the reaction HCOOH* → HCO* + OH* on Ir(111) precovered with 1.9 hfac per nm², 1.61 nm² cell, hfac: hexafluoroacetylacetonate by harmonic transition-state theory on RPBE//rev-vdW-DF2 (remark: the reactant is unbound in this method, so this means little) => log10 of the forward rate constant in s⁻¹ (200 °C) -0.5, log10 of the forward rate constant in s⁻¹ (300 °C) 1.6, log10 of the forward rate constant in s⁻¹ (400 °C) 3.1
reaction Mo((CH3)3CN)2Cl2* → Mo((CH3)3CN)2Cl* + Cl* on Mo(110) precovered with 6.8 Cl per nm², periodic surface cell of 1.75 square nanometres by harmonic transition-state theory on RPBE//rev-vdW-DF2 (remark: a ligand has nearly left the adsorbed molecule; an earlier saddle may be higher; may be too fast, as any rise to the separated fragments isn't counted; the reactant is unbound in this method, so this means little) => log10 of the forward rate constant in s⁻¹ (200 °C) 10.5, log10 of the forward rate constant in s⁻¹ (300 °C) 10.9, log10 of the forward rate constant in s⁻¹ (400 °C) 11.2